{"compound": "MgCuInTe2S", "space_group": "Cm", "method": "DFT (LDA)", "volume per atom [Å³ per atom]": 27.1}
{"compound": "In3GaAs3Sb", "space_group": "R3m", "method": "DFT-PBEsol", "G_VRH [GPa]": 27.35, "Young's modulus (Voigt–Reuss–Hill average) [GPa]": 70.31, "elastic constant C11 [GPa]": 96.62, "elastic constant C12 [GPa]": 36.81, "elastic constant C13 [GPa]": 30.11, "elastic constant C33 [GPa]": 103.5}
{"compound": "LiH (lithium hydride)", "space_group": "R3m", "system": "under biaxial strain of -1.5% in the (0001) plane", "method": "BEEF-vdW", "elastic strain energy [meV/atom]": 1.581, "mean in-plane stress (negative in compression) [GPa]": -1.773}
{"compound": "HfCu3S4", "space_group": "I-42m", "method": "DFT-HSE06", "calculated band gap [eV]": 0.00}